Calculated properties

formula, space group, case, measured, functional, remark, result
NaLiCa2AsP, Pmm2, 1 + 1 superlattice, -, PBEsol, -, mean electronic relative permittivity 6.404; long-wavelength refractive index (mean over directions) 2.531
Al₂CO, "P-4m2, no. 115", -, "Al2CO (hexagonal, P63mc): refractive index = 2.11 (at 589 nm, in the basal plane)", PBEsol, doubtful, mean electronic relative permittivity 5.690; long-wavelength refractive index (mean over directions) 2.385
strontium calcium magnesium oxide (Sr₂CaMgO₄), "Cmmm, no. 65", -, -, LDA, -, mean electronic relative permittivity 3.880; long-wavelength refractive index (mean over directions) 1.970
Mg₂Cd₄S₃Se₃, "P3m1, no. 156", -1% isotropic strain within the (0001) plane, -, r2SCAN+D3(BJ)-ATM, -, mean electronic relative permittivity 5.175; long-wavelength refractive index (mean over directions) 2.275
cesium sodium selenide (CsNaSe), "P4/nmm, no. 129", -, -, PBEsol, -, mean electronic relative permittivity 4.237; long-wavelength refractive index (mean over directions) 2.058; birefringence (extraordinary less ordinary index) -0.007
zincblende BP, -, -, "electronic permittivity = 8.2 (zinc-blende), refractive index = 3.1 (zincblende, 300 K)", r2SCAN+D3(BJ)-ATM, -, mean electronic relative permittivity 8.736; long-wavelength refractive index (mean over directions) 2.956; birefringence (extraordinary less ordinary index) 0.000
MgLu₂GeO₆, "R3, no. 146", -, -, r2SCAN+D3(BJ)-ATM, -, mean electronic relative permittivity 3.851; long-wavelength refractive index (mean over directions) 1.962; birefringence (extraordinary less ordinary index) -0.042
Na₂AcYTeS₃, "Pm, no. 6", -, -, PBEsol, -, mean electronic relative permittivity 5.971; long-wavelength refractive index (mean over directions) 2.443